| Formula | Symmetry | Theory | V/N [Å^3/atom] |
|---|---|---|---|
| triclinic F6FeIn | P-1 | r2SCAN | 13.6 |